Task: estimate the GGA-PBEsol result for Ga_Si (site 2 of 3) in VSiC2 (space group P3m1, no. 156) (substitution level 1/12).
Answer: substitution energy 1.34 eV

Q: What does r²SCAN give for Zn_V in A15 V3Pd (space group Pm-3n, no. 223) (8.33% Zn-doped)?
A: The density of electronic states g(E) within roughly 0.4 eV on either side of the Fermi level is 1.020 states/eV per atom.

Q: What does PBEsol+D3(BJ) give for the (010) surface of Ag2SnTe3 (space group Fdd2) (6.8 Å film)?
A: The electron work function is 4.89 eV.

Task: estimate the r²SCAN result for V_Zr^× (8-fold site) in Zr5ZnSb3 (space group P6_3/mcm, no. 193) (supercell size: 36 atoms, reference: pure elements).
Answer: defect formation energy 1.69 eV

Task: estimate the HSE result for V_Ti^× (site 1 of 3) in Ti3SiO8 (space group Pm, no. 6) (24-atom supercell).
Answer: theoretical energy separation between the highest filled and lowest empty states 1.063 eV, total magnetic moment per cell 2 μ_B and max. atomic spin moment m_s 0.759 μ_B

Task: estimate the OFR2 result for V_Sn^× (site 3 of 3) in Sn4S3SeTe4 (space group Cm, no. 8) (48-atom supercell).
Answer: density of electronic states g(E) within roughly 0.4 eV on either side of the Fermi level 0.329 states/eV per atom

Task: estimate the HSE result for an Au2Sb(0001) slab (space group P6_3/mmc, no. 194) (17.1 Å slab).
Answer: electron work function 4.51 eV

Task: estimate the r²SCAN result for Cd_Mn in TiMnRhSn (space group F-43m, no. 216) (substitution level 1/8) (remark: doubtful: the cells may be in different spin or electronic states, so their differences needn't come from the stated change).
Answer: a-axis lattice constant 6.361 Å, average nearest-neighbor distance at the 8-coordinate dopant site 2.823 Å and volume change per atom 9.410 %